## In$_{2}$AlP$_{3}$ in I-4m2
LDA results
theoretical lowest direct band-gap energy E$_{dir}$: 1.186 eV